* tungsten ditelluride (WTe$_{2}$) (Pa$\bar{3}$, no. 205): PET-MAD-S 1.6 (machine-learned potential) (remark: doubtful: it includes the strain energy of another functional's geometry) energy relative to the trigonal prismatic (2H) structure 442.3 meV/atom
* 3R-tungsten disulfide (R3m, no. 160): GGA-PBEsol (remark: doubtful: it includes the strain energy of another functional's geometry) energy relative to the trigonal prismatic (2H) structure 1.69 meV/atom